DD-r²SCAN gives Al on Hf's site next to interstitial Cu in monoclinic HfO2 in P21/c (in its lowest form at each charge) (remark: not checked against measurements) a V_rel (q = +1, EF = VBM) of 0.3 Å3 and a ΔV_rel (q = +1, EF = EC) of 1.6 Å3.